First-principles data

With r²SCAN, we obtain for Y3W2SbO12 [P2] a shear modulus G of 65 GPa and a modulus of elasticity of 169 GPa. With r²SCAN, we obtain for Y2Fe3Co [No. 166] a calculated density of 6.81 g/cc, a ΔE vs. competing phases of 41 meV per atom, an energy of cohesion of 4.54 eV per atom and a D(EF) of 0.29 per eV per atom.